formula & symmetry & case & method & remark & low-T effective defect formation energy, E$_{f}$^eff, for the on-stoichiometry crystal [eV] \\
\hline
HfSi (hafnium monosilicide) & Pnma, No. 62 & added Hf atom, on a Si site, having kicked out the Si atom & PBEsol + dilute-defect thermodynamics & not checked against measurements & 7.86 \\